DFT results

Within rev-vdW-DF2, Al(iPr-amd)(CH3)2 adsorbed on Al/Cu-terminated θ-CuAl2(101) (iPr-amd: N,N'-diisopropylacetamidinate) is found to have a d(Al–N) in the adsorbate of 2.09 Å and a maximum C–N bond distance in the adsorbate of 1.50 Å.